DFT results

At the PBEsol level, the (010) surface of GaAl3BAs5 (Imm2) (7.7 Å film) shows an electron affinity of 4.60 eV.
According to HSE06, the (100) surface of Rb2CdF2Cl2 (I4/mmm) (9.1 Å film) has an electron affinity of 1.86 eV.
According to r2SCAN+D4, a sheet of ordered In0.5Ga0.5Se (Pmma) (1 layer) has an electron affinity of 3.99 eV.
At the mBEEF level, the (100) surface of Cu2SiS3 (Cmc21) (16.2 Å film) shows an electron affinity of 3.48 eV.
At the PBEsol level, the (11-20) surface of MgPtO3 (R3c) (10.3 Å film) shows an electron affinity of 5.97 eV.
According to rMS-RPBEl, a neutral At vacancy defect (VAt) (next to 1 Mg and 2 Sn) in a sheet of MgSnAt4 (36-atom cell) has an electron affinity of 3.86 eV.
According to HISS, the (100) surface of In3Al2P2As3 (Imm2) (6.2 Å film) has an electron affinity of 4.60 eV.
According to HSE06, the (001) surface of LaAl3O6 (C2/c) (5.4 Å film) has an electron affinity of 1.27 eV.
According to vdW-DF3-opt1, the (110) surface of Sr2Ta2O7 (C2/m) (16.7 Å film) has an electron affinity of 2.27 eV.
At the HSE06 level, a (001) film of CaMgF4 (about 8 Å thick (on the ordered crystal's own axes), with H for the outermost F) shows an electron affinity of 0.74 eV.
According to PBEsol, the (110) surface of Cs2GeBr6 (Fm-3m) (7.5 Å film) has an electron affinity of 5.15 eV.
According to r2SCAN, the (11-20) surface of InGa2B2P5 (R3m) (5.4 Å film) (remark: doubtful: the cells may differ in a second way, such as a distortion that only some of them made, so their differences needn't come from the stated change) has an electron affinity of 4.40 eV.